DFT results

With vdW-DF3-opt1, we obtain for the (11-20) surface of K2CuIrH6 in P-3m1 (8.4 Å film) (remark: doubtful: it includes the strain energy of another functional's geometry) a surface energy per unit area of 0.44 J/m2.

Calculations on a neutral silicon-on-tin antisite in ordered Sn0.2Si0.8 in Cm (in the tin-rich limit, using a cell of 30 atoms) with r2SCAN meta-GGA yield an E_form of -0.44 eV.

Calculations on lead at the indium position (site 3 of 4) in In4Al3As2Sb5 in Cm (1 out of 12) with DFT (PBEsol) yield a substitution energy of 0.98 eV.

Calculations on the (11-20) surface of Ti4InC2P in P-6m2 (7.8 Å film) with HSE06 hybrid DFT yield a calculated bandgap energy of 0.00 eV.

Calculations on bismuth at the antimony position (site 1 of 2) in MnCoSb in Fm-3m (1 out of 8) with r2SCAN+rVV10 yield a density of states N(E) averaged over approximately E_F ± 0.4 eV of 0.416 states/eV per atom, a degree of spin polarisation around E_F of 22.51 %, a total spin moment per cell of 35.73 Bohr magnetons and a highest spin moment of any atom of 4.084 Bohr magnetons.

With r2SCAN meta-GGA, we obtain for MnNi4Ge6 in I-42m an atomic volume of 15.0 Å^3/atom.

With DFT-LDA, we obtain for a neutral hafnium-on-tantalum antisite in HfTaS2Te2 in P3m1 (24-atom host supercell, chemical potentials taken from the elemental phases) (remark: doubtful: it includes the strain energy of another functional's geometry) an E_form of -1.84 eV.

With HISS, we obtain for the (110) surface of LaScGa2 in Fm-3m (5.0 Å thick) a density of states N(E) averaged over approximately E_F ± 0.2 eV of 0.955 states/eV per atom.

With r2SCAN meta-GGA, we obtain for Bi substituting for Ti (site 1 of 2) in ZrTi3N4 in Pmmm (1 in 12) a lattice constant a of 3.110 Å, a lattice parameter b of 4.418 Å, a unit cell dimension c of 6.225 Å, an average distance from the dopant site to its 6 nearest neighbors of 2.348 Å and a ΔV/V (per-atom volumes) of 4.394 %.

With DFT (PBEsol), we obtain for chromium at the aluminum position in AlB2 in P6/mmm (dopant: Cr, 4.17%) a lattice constant a of 2.993 Å, a unit cell dimension c of 3.247 Å, an average distance from the dopant site to its 12 nearest neighbors of 2.358 Å and a ΔV/V (per-atom volumes) of -0.732 %.

With DFT (PBEsol), we obtain for copper at the silicon position (site 2 of 2) in pseudowollastonite-type SrSiO3 (1 out of 6) a total spin moment per cell of 3 Bohr magnetons and a highest spin moment of any atom of 0.982 Bohr magnetons.

With DFT-LDA, we obtain for BaCaLaN2 in P2/m a density of states N(E) averaged over approximately E_F ± 0.4 eV of 0.323 states/eV per atom.

Calculations on tin at the indium position (site 4 of 8) in ordered InP0.75As0.25 in P3m1 (1 out of 24) with r2SCAN0 yield a calculated largest energy gap near the Fermi level of 0.962 eV and a calculated occupied-unoccupied gap of 0.000 eV.

Calculations on Tl2PdClBr3 in Amm2 with DFT (PBEsol) yield an atomic volume of 32.0 Å^3/atom.

Calculations on Ta3W2Mo3P8 in Pm with DFT (PBEsol) yield a density of states N(E) averaged over approximately E_F ± 0.4 eV of 0.392 states/eV per atom.

With HSE06 hybrid DFT, we obtain for Zn2CdIn3P3Se3 in Cm a calculated bandgap energy of 1.63 eV.

With DFT (PBEsol), we obtain for Ba3FeC4 in P-1 a density of states N(E) averaged over approximately E_F ± 0.4 eV of 0.515 states/eV per atom, a degree of spin polarisation around E_F of -38.53 % and a highest spin moment of any atom of 1.292 Bohr magnetons.

Calculations on Cd2GeAs4 in Pnma with HSE06 hybrid DFT yield a formation energy of -0.16 eV atom⁻¹.

Calculations on the (100) surface of TiBi2 in Fddd (8.6 Å thick) with rev-vdW-DF2 yield a work function Φ of 4.32 eV.

Calculations on Pt2AuGa2 in P4/mbm with PET-MAD-S 1.6 (machine-learned potential) yield a shear modulus (VRH average) of 37.78 GPa, a Young's modulus (Voigt–Reuss–Hill average) of 104.5 GPa, an elastic stiffness c11 of 192.8 GPa, an elastic stiffness c12 of 133.7 GPa, an elastic stiffness c13 of 116.4 GPa and an elastic stiffness c33 of 226.6 GPa.

With r2SCAN meta-GGA, we obtain for ordered PtI0.5BrCl1.5 in Cc a crystal density of 5.810 g/cm³, an average nearest-neighbor distance ⟨d_NN⟩ of 2.391 Å, a lattice constant a of 6.425 Å, a lattice parameter b of 11.45 Å, a unit cell dimension c of 12.52 Å and a lattice parameter β (conventional cell) of 103.5 °.

With HISS, we obtain for a neutral indium-on-antimony antisite (site 1 of 5) in In6AlAs2Sb5 in Cm (42 atoms per supercell) (remark: doubtful: the moment doesn't fit the electron count, so bands are partly filled on this k-mesh) a calculated occupied-unoccupied gap of 0.000 eV, a total spin moment per cell of 0.998 Bohr magnetons and a highest spin moment of any atom of 0.122 Bohr magnetons.

With r2SCAN meta-GGA, we obtain for aluminum at the tantalum position in TaPd in P4/nmm (1 out of 16) a lattice constant a of 3.269 Å, a unit cell dimension c of 6.092 Å, an average distance from the dopant site to its 14 nearest neighbors of 2.951 Å and a ΔV/V (per-atom volumes) of -0.698 %.

Calculations on lutetium at the yttrium position (next to 3 As, 2 Bi and 1 Se) in Y4BiAs2Se in P2/m (1 out of 16) with r2SCAN+SOC (remark: doubtful: it includes the strain energy of another functional's geometry) yield a substitution energy of 0.36 eV.

With TM, we obtain for a neutral In-on-Au antisite in AuInSn in F-43m (24-atom cell) (remark: doubtful) a density of states N(E) averaged over approximately E_F ± 0.4 eV of 0.378 states/eV per atom.

Calculations on zinc at the indium position in CaInCl3 in Cmcm (1 out of 6) with r2SCAN meta-GGA yield a total spin moment per cell of 1 Bohr magnetons and a highest spin moment of any atom of 0.390 Bohr magnetons.

Calculations on Ta8Rh in I4/mmm with DFT (PBEsol) yield an elastic stiffness c33 of 299.2 GPa, an elastic stiffness c44 of 75.78 GPa, a Poisson's ratio (Hill) of 0.344, an isotropic aggregate V_P of 4.393 km/s, a speed of sound (shear waves, polycrystal) of 2.144 km/s and an elastic Debye temperature θ_D of 278.3 K.

With HSE12, we obtain for bismuth at the tellurium position (site 3 of 3) in HfZr2Se3Te3 in P3m1 (1 out of 12) a density of states N(E) averaged over approximately E_F ± 0.4 eV of 0.136 states/eV per atom.

With r2SCAN meta-GGA, we obtain for Yb2Co3NiSi4 in C222 a formation energy of -0.68 eV atom⁻¹.

Calculations on the (110) surface of HfZrRuRh in F-43m (4.6 Å film) with optB88-vdW yield a work function Φ of 4.32 eV.

Calculations on the (110) surface of LaPtAuGa2 in P4/nmm (6.6 Å thick) with WC yield a work function Φ of 3.62 eV.

Calculations on a neutral Zn-on-La antisite in BaLa2Zn3 in P4/mmm (24-atom cell) with WC yield a density of states N(E) averaged over approximately E_F ± 0.4 eV of 0.914 states/eV per atom.